Calculated properties

crystal; symmetry; case; functional; remark; result
a-TiO₂ slab with 4.1 surface OH per nm²; -; bis(ethylcyclopentadienyl)ruthenium adsorbed, lateral cell area: 1.46 nm²; optB88-vdW//r2SCAN+rVV10; "not checked against measurements; one patch of a glass that a learned potential made"; molecular adsorption energy (negative if bound) -1.44 eV
SiGe cluster model Ge(SiH₃)(OH)₂-H undergoing Ge-H oxidation by H₂O₂ in water; -; 3 extra explicit waters, c(etchant) = 1 mol/L, oxidation in one step; ωB97M-V/SMD//B3LYP-D4; "this method missed its lab check; probably too high, as this functional overestimates saddles with a long O-O bond"; electronic energy of the transition state relative to the separated reactants (Ge-O forms, H-O forms, Ge-H breaks, O-O breaks and 4 H transfers) 112.6 kJ/mol
the gas-phase dissociative electron attachment e⁻ + Te(NHMe)2 → Te(NHMe) + NHMe⁻; -; -; PBE0-D3(BJ)//ωB97X-D3(BJ); not checked against measurements; thermochemical threshold energy at 0 K 1.67 eV
vacant Si site on the Pd/Si-terminated (112̄1) facet of Pd₂Si (structure type Fe₂P); -; surface atoms displaced to the lowest-energy structure found in the as-cut cell; GGA-PBEsol; "not checked against measurements; may depend on the cell's size; the crystal distorts easily, so it may depend on the cell"; effective formation energy (against the bulk, stoichiometric crystal at 300 °C) 0.93 eV
gas-phase dissociative ionization e⁻ + FeCpMe(CO) → FeCp(CO)⁺ + CH3 + 2 e⁻; -; -; ωB97M-V//ωB97X-D3(BJ); "not checked against measurements; a ground state's spin is unsure"; thermochemical threshold energy at 0 K 8.83 eV
InGaZnO₄ with an amorphous structure; -; "In atom (bonded to 4 O and 2 H; to 5 O without the defect; 1.81 Å from the defect) at an O vacancy holding two H (charge 0; as two H on metals; the missing O was bonded to 3 In and 1 Zn; nearest metals In at 1.8 Å, Zn at 2.0 Å, In at 2.2 Å, In at 2.6 Å and Ga at 3.5 Å)"; r²SCAN; "not checked against measurements; a learned potential made the glass; includes a lasting rearrangement of the glass; with the core hole its sign may differ"; "initial-state In 1s binding-energy shift (relative to its element's mean in the defect-free film) 0.35 eV; initial-state In 1s binding-energy shift (relative to the same atom without the defect) 0.21 eV"
Si; Fd-3m; interstitial Cl at the Frank partial of interstitial type, Burgers vector 1/3⟨111⟩, line along ⟨110⟩, fault plane (111), core structure: 5/7 ring, with every atom fourfold, one defect per 15.4 Å of line; r²SCAN; this method missed its lab check; "binding energy to the dislocation (positive if they attract, Fermi level 0.16 eV above the valence band) 2.17 eV; binding energy to the dislocation (positive if they attract, Fermi level 0.42 eV above the valence band) 2.17 eV"
C14 ReBe₂; -; geometry optimized at the r²SCAN level; HSE; -; "ballistic conductance per area (across the (0001) plane) 0.878 ×10¹⁵ S/m²; ballistic conductance per area (across the (10-10) plane) 0.716 ×10¹⁵ S/m²; ballistic conductance per area (across the (11-20) plane) 0.716 ×10¹⁵ S/m²; ballistic conductance per area (across the (10-11) plane) 0.773 ×10¹⁵ S/m²"
gaseous LuBr; -; name: lutetium monobromide; ωB97M-V//ωB97X-D3(BJ); more diffuse functions might bind the anion more; change in the anion's energy on relaxing from the neutral's geometry -0.04 eV
hydroxylated wurtzite ZnO(0001) carrying 5.6 μ-OH per nm², after 0.9 HCl per nm² were adsorbed; -; removal of one surface atom as H2O(g), lateral cell area of 1.08 nm²; r2SCAN+rVV10; "not checked against measurements; a rebuilt layer, which a real surface needn't reach; an upper bound; the polar slab has an unscreened field"; removal energy (at the easiest site found, with any ligands taken from the surface) 1.30 eV
Pd₃Bi; Pmma; r2SCAN-optimized geometry, lattice parameters a > b > c; r2SCAN + Boltzmann transport with a constant mean free path; this method missed its lab check; "apparent carrier density from the size of the mean Hall coefficient at 295 K 2.62 ×10²² cm⁻³; Hall mobility at 295 K per nm of mean free path 1.25 cm²/(V s)"
clean (100)-oriented TiN surface; -; "reaction WF6 → WF5* + F* at a full inhibitor layer of bis(dimethylamino)dimethylsilane (bound by SiMe2(NMe2)2 → SiC4H12N* + C2H6N*; 1.1 per nm²), lateral cell area: 1.78 nm²"; optB88-vdW//r2SCAN+rVV10; not checked against measurements; "transition-state energy (relative to the separated reactants) -2.38 eV; activation barrier (from the adsorbed state) 0.65 eV; shift of the transition-state energy by the inhibitor (inhibited less uninhibited surface, each at its best site) 0.27 eV; reaction energy (from the separated reactants to the adsorbed products) -4.04 eV"